Simulation summary

Q: What does r2SCAN+rVV10 give for 1T-iridium ditelluride?
A: The width of the hyperbolic range of photon energy is 0.00 eV, the chroma C* is 6, the lightness L* is 72, the redness a* is 1, the yellowness b* is -6 and the least plasma energy over polarisations is 3.98 eV.

Task: estimate the r²SCAN result for PrSn3 (space group Pm-3m).
Answer: bulk modulus 60 GPa

Q: What does HSE06 give for AlGeTe (space group R-3m)?
A: The calculated least direct gap is 1.13 eV.

Q: What does r²SCAN give for MgPdSn (space group F-43m)?
A: The ratio of the second-greatest to the greatest of the three principal plasma energies is 1.

Task: estimate the r2SCAN+rVV10 result for Na2SrSbH (space group P42/mmc).
Answer: hole mass in the heaviest direction 0.47 mₑ, holes' distance to the next band at their edge 0.65 eV, electrons' least distance to the next band, among the states near their edge 0.73 eV, holes' least distance to the next band, among the states near their edge 0.31 eV, distance from the electrons' edge to the other spin's 0.00 eV and distance from the holes' edge to the other spin's 0.00 eV

Q: What does r2SCAN+rVV10 give for SrRh2Sb2 (space group I4/mmm) (remark: the magnetic order is undecided)?
A: The largest atomic moment is 0.39 μB, the magnetisation is 0.10 T, the size of the spin polarisation at Fermi level is 1 % and the lead of parallel spins over the best other order is 1.1 meV per magnetic atom.

Task: estimate the r2SCAN+rVV10 result for Tl4BaI6 (space group I4/mmm).
Answer: net magnetic moment 0.00 μB/atom

Q: What does PBEsol, Reuss's bound at 300 K give for Zr3B5C (space group P-62m)?
A: The Reuss bulk modulus at 300 K by PBEsol is 247 GPa.

Q: What does r2SCAN+rVV10 with independent particles and HSE06's gap, where absorption reaches 1 per μm give for tetragonal barium peroxide (gap: HSE06, wavelength: 589, thickness: 500) (remark: 1.53 eV above the gap)?
A: The photon energy at which absorption reaches 1 per μm is 5.35 eV.

Task: estimate the PBE result for Pd6SiTe2 (space group P-62m).
Answer: density 9.70 g/cm³, energy above competing phases 25 meV/atom, cohesive energy 3.94 eV/atom and states at Fermi level 0.32 per eV per atom

Task: estimate the LDA result for YIr (space group Pm-3m).
Answer: calculated band gap 0.00 eV

Task: estimate the r²SCAN result for YbAl2C2 (space group P-3m1).
Answer: formation energy -0.42 eV/atom